Computed values

When Mo3Cr5 in Cmmm is calculated with DFT (r2SCAN), the partial DOS of Mo 4d states at E_F per eV and Mo atom is 0.24 and the partial DOS of Cr 3d states at E_F per eV and Cr atom is 0.11.
When tetragonal As2Si2TaTi in P4mm, tetragonal is calculated with DFT (r2SCAN), the partial DOS of Ti 3d states at E_F per eV and Ti atom is 0.61, the partial DOS of Ta 5d states at E_F per eV and Ta atom is 0.44, the partial DOS of Si 3p states at E_F per eV and Si atom is 0.099, the partial DOS of As 4s states at E_F per eV and As atom is 0.019 and the partial DOS of As 4p states at E_F per eV and As atom is 0.16.
When Y3RuIn3Sn2 in P-62m is calculated with DFT (r2SCAN), the partial DOS of Y 4d states at E_F per eV and Y atom is 0.40, the partial DOS of Ru 4d states at E_F per eV and Ru atom is 0.22, the partial DOS of In 5s states at E_F per eV and In atom is 0.021, the partial DOS of In 5p states at E_F per eV and In atom is 0.12, the partial DOS of Sn 5s states at E_F per eV and Sn atom is 0.004 and the partial DOS of Sn 5p states at E_F per eV and Sn atom is 0.099.
When monoclinic Ge2SSc6Te3 in C2/m, monoclinic is calculated with DFT (r2SCAN), the partial DOS of Sc 3d states at E_F per eV and Sc atom is 0.64, the partial DOS of Ge 4s states at E_F per eV and Ge atom is 0.003, the partial DOS of Ge 4p states at E_F per eV and Ge atom is 0.083, the partial DOS of Te 5s states at E_F per eV and Te atom is 0.002, the partial DOS of Te 5p states at E_F per eV and Te atom is 0.068 and the partial DOS of S 3p states at E_F per eV and S atom is 0.028.
We ran r2SCAN+rVV10 on monoclinic BrIPu in C2/m, monoclinic and found that its partial DOS of Pu 6d states at E_F per eV and Pu atom is 0.044, its partial DOS of Pu 5f states at E_F per eV and Pu atom is 1.68, its partial DOS of I 5p states at E_F per eV and I atom is 0.047 and its partial DOS of Br 4p states at E_F per eV and Br atom is 0.034.
When orthorhombic Ag5Ca6Rh in Cmmm, orthorhombic is calculated with DFT (r2SCAN), the partial DOS of Ca 3d states at E_F per eV and Ca atom is 0.62, the partial DOS of Rh 4d states at E_F per eV and Rh atom is 0.25 and the partial DOS of Ag 4d states at E_F per eV and Ag atom is 0.024.
We ran DFT (r2SCAN) on orthorhombic In9Pd4Tb11 in Cmmm, orthorhombic and found that its partial DOS of Tb 5d states at E_F per eV and Tb atom is 0.70, its partial DOS of Pd 4d states at E_F per eV and Pd atom is 0.11, its partial DOS of In 5s states at E_F per eV and In atom is 0.034 and its partial DOS of In 5p states at E_F per eV and In atom is 0.29.
We ran DFT (r2SCAN) on tetragonal AsPPd2Sr in I4mm, tetragonal and found that its partial DOS of Sr 4d states at E_F per eV and Sr atom is 0.25, its partial DOS of Pd 4d states at E_F per eV and Pd atom is 0.34, its partial DOS of As 4s states at E_F per eV and As atom is 0.042, its partial DOS of As 4p states at E_F per eV and As atom is 0.37 and its partial DOS of P 3p states at E_F per eV and P atom is 0.37.
We ran r2SCAN+U on tetragonal Am2O7SrTi2 in I4/mmm, tetragonal and found that its partial DOS of Sr 4d states at E_F per eV and Sr atom is 0.008, its partial DOS of Am 6d states at E_F per eV and Am atom is 0.009, its partial DOS of Am 5f states at E_F per eV and Am atom is 0.65, its partial DOS of Ti 3d states at E_F per eV and Ti atom is 0.13 and its partial DOS of O 2p states at E_F per eV and O atom is 0.015.
When trigonal AsCSb2Zr4 in P-3m1, trigonal is calculated with DFT (r2SCAN), the partial DOS of Zr 4d states at E_F per eV and Zr atom is 0.75, the partial DOS of C 2p states at E_F per eV and C atom is 0.098, the partial DOS of Sb 5s states at E_F per eV and Sb atom is 0.015, the partial DOS of Sb 5p states at E_F per eV and Sb atom is 0.26, the partial DOS of As 4s states at E_F per eV and As atom is 0.004 and the partial DOS of As 4p states at E_F per eV and As atom is 0.10.
When orthorhombic As2NiV in Pnma, orthorhombic is calculated with DFT (r2SCAN), the partial DOS of V 3d states at E_F per eV and V atom is 0.81, the partial DOS of Ni 3d states at E_F per eV and Ni atom is 0.40, the partial DOS of As 4s states at E_F per eV and As atom is 0.023 and the partial DOS of As 4p states at E_F per eV and As atom is 0.17.
When rhombohedral Co6Ti7 in R-3m, rhombohedral is calculated with DFT (r2SCAN), the partial DOS of Ti 3d states at E_F per eV and Ti atom is 0.75 and the partial DOS of Co 3d states at E_F per eV and Co atom is 0.67.